Computed values

| Formula | Symmetry | System | Functional | Remark | Result |
|---|---|---|---|---|---|
| hexagonal Sr3PdSn3Bi2 | P-62m | (10-10)-oriented surface, slab thickness = 21.2 Å | hybrid DFT (HSE06) | - | work function 2.93 eV |
| hexagonal ZrNiCuAl | P-6m2 | (11-20)-oriented surface, slab thickness = 10.3 Å | hybrid DFT (HSE06) | - | density of electronic states g(E) within roughly 0.2 eV on either side of the Fermi level 0.511 states/eV per atom |
| Se | Pm-3m | (111) surface, 9.7 Å film | vdW-DF3-opt1 | doubtful | density of electronic states g(E) within roughly 0.2 eV on either side of the Fermi level 0.559 states/eV per atom |
| tetragonal Sc8InS4 | I4/m | - | OFR2 | - | density of electronic states g(E) within roughly 0.4 eV on either side of the Fermi level 0.654 states/eV per atom |
| orthorhombic BaMgS2 | Pmmn | - | WC | - | effective mass of electrons 0.48 m_e |
| monoclinic La2C2O | C2/c | - | DFT (r2SCAN) | - | density of electronic states g(E) within roughly 0.2 eV on either side of the Fermi level 0.361 states/eV per atom; G_H 28.50 GPa; Young's modulus E in the Hill approximation 76.22 GPa; VRH Poisson's ratio 0.337; polycrystalline longitudinal sound velocity 4.587 km/s; speed of sound (shear waves, polycrystal) 2.272 km/s |
| hexagonal ordered Mg0.25Cd0.75B2 | P6/mmm | - | DFT (r2SCAN) | - | density of electronic states g(E) within roughly 0.4 eV on either side of the Fermi level 0.207 states/eV per atom; mixing energy relative to MgB2 and CdB2 in the P6/mmm structure 15.31 meV atom⁻¹ |
| La2Pd6P | - | (0001)-oriented slab, approximately 11 Å thick, indexed in the unit cell of the ordered structure | DFT (PBEsol) | - | cell length a 5.740 Å; average nearest-neighbour interatomic distance 2.489 Å; thickness excluding van der Waals radii 8.787 Å |